GaAl2N3 (space group Cmc21) / PBEsol / Debye temperature from elastic constants 776.3 K
Zr8SiCN6 (space group C2/m) / PET-MAD-S 1.6 (machine-learned potential) / Debye temperature from elastic constants 594.6 K
Ca3CdC4O12 (space group P-1) / MACE-MPA-0 (machine-learned potential) / Debye temperature from elastic constants 444.9 K
ordered LiCl0.75Br0.25 (space group R-3m) / PBEsol / Debye temperature from elastic constants 388.0 K
InSiGeNbO8 (space group I-4m2) / SevenNet-l3i5+D3(BJ) (machine-learned potential) / Debye temperature from elastic constants 552.9 K
NaAgCo2O4 (space group C2/m) / PBEsol / Debye temperature from elastic constants 405.5 K
ScGaBiAlO6 (space group R3) / MACE-MPA-0 (machine-learned potential) / Debye temperature from elastic constants 475.0 K
In4Sb2AsP (space group P-42m) / PBE (remark: doubtful) / Debye temperature from elastic constants 200.3 K
HfZrTi2O8 (space group Pm) / MACE-MPA-0 (machine-learned potential) (remark: doubtful) / Debye temperature from elastic constants 337.6 K
TiSiN2O (space group P21) / SevenNet-l3i5 (machine-learned potential) / Debye temperature from elastic constants 541.1 K
MgHf2O5 (space group Cmcm) / PBEsol / Debye temperature from elastic constants 426.5 K
TiSn3O8 (space group C222) / MACE-MPA-0 (machine-learned potential) / Debye temperature from elastic constants 424.4 K
Hf4Ti2SiGeO16 (space group Pmmm) / MACE-MPA-0 (machine-learned potential) / Debye temperature from elastic constants 569.4 K
ZnCdIn4O8 (space group F-43m) / MACE-MPA-0+D3(BJ) (machine-learned potential) / Debye temperature from elastic constants 377.9 K
Pd3Ru2PtSi3 (space group Amm2) / MACE-MPA-0 (machine-learned potential) / Debye temperature from elastic constants 335.4 K
SrPbTi2O6 (space group Fm-3m) / PBE / Debye temperature from elastic constants 557.0 K
CaSnTe2 (space group P4/mmm) / PET-MAD-S 1.6 (machine-learned potential) / Debye temperature from elastic constants 223.2 K
AgInSn (space group P3m1) / PBEsol / Debye temperature from elastic constants 164.8 K
HfWO4 (space group Cmmm) / PBEsol / Debye temperature from elastic constants 418.0 K
Cd2InSbS4Br2 (space group Cm) / PET-MAD-S 1.6 (machine-learned potential) / Debye temperature from elastic constants 175.7 K
HfGeSi4N8 (space group P1) / GFN1-xTB (tight binding) / Debye temperature from elastic constants 491.6 K
Sc3In3AlGaN8 (space group Cm) / PET-OMAD-S (machine-learned potential) / Debye temperature from elastic constants 612.0 K
ordered Sn0.5Si0.5C (space group P-4m2) / vdW-DF-cx / Debye temperature from elastic constants 652.7 K
TaRuO4 (space group Pmmm) / SevenNet-0 (machine-learned potential) / Debye temperature from elastic constants 408.7 K
SnGeSi4O12 (space group C2) / SevenNet-0 (machine-learned potential) / Debye temperature from elastic constants 407.0 K
Cd4TeS3 (space group P-43m) / PET-OMat-S (machine-learned potential) / Debye temperature from elastic constants 194.2 K
GeSi5 (space group C2/m) / PBE / Debye temperature from elastic constants 551.6 K
TiGe3As4O2 (space group P1) / MACE-MPA-0 (machine-learned potential) / Debye temperature from elastic constants 215.8 K
WMoSb2 (space group P-6m2) / PBE / Debye temperature from elastic constants 316.9 K
KRbHfCl6 (space group F-43m) / PBEsol / Debye temperature from elastic constants 172.5 K
Al5PAs4 (space group Imm2) / PET-OMat-S (machine-learned potential) / Debye temperature from elastic constants 405.5 K
Cs2IBr (space group P4/mmm) / PBE+D4 / Debye temperature from elastic constants 99.75 K